DFT results

According to r2SCAN+SOC, silicon incorporated on the bismuth sublattice (SiBi) in Ag2 Bi1 Sn1 Te4 in P2/m (site fraction 1/4) (remark: doubtful) has a DOS near E$_{F}$ (about ±0.4 eV) of 0.313 states/eV per atom.
At the DFT-LDA level, In3Ga3P2As4 in Pm (remark: doubtful: it includes the strain energy of another functional's geometry) shows an E$_{form}$ of -0.25 eV per atom.